Computed values

zinc-blende SiC (3C, F-43m) with 6.25% Al substitution on the C sublattice (3.0×10²¹ dopants/cm³), periodic array of neutral dopants, at the undoped r2SCAN lattice, site symmetry -43m
functional: DFT-r2SCAN
remark: not checked against measurements
mean radius R_1 of the first coordination shell of Al: 2.198 Å
Al displacement from the substitutional site: 0.00 Å
supercell magnetic moment per dopant atom: 0.94 Bohr magnetons
average bond length of the replaced host atom before doping: 1.887 Å

amorphous In-Ga-Zn oxide (In:Ga:Zn = 4:1:1), O atom (neighbours In at 2.05 Å (which has 5 O), In at 2.11 Å (6 O), Zn at 2.16 Å (5 O), In at 2.19 Å (6 O)), defect-free, quenched sample 3, 1 eV broadening, energy scale calibrated to ZnO's measured peak
functional: r²SCAN with half a core hole
remark: such values missed their lab check; a learned potential made the glass
onset energy of the oxygen K-edge NEXAFS spectrum at the 0.25 Mb level: 531.53 eV
spectral centroid E_c of the oxygen K-edge absorption in the range 528 to 548 eV: 538.76 eV
X-ray absorption peak energy E_p (O K edge, 1st of 3 peaks): 533.4 eV
O K-edge XAS peak position (peak 2 of 3): 540.0 eV
energy position of peak 3 of 3 in the O K-edge absorption spectrum: 545.4 eV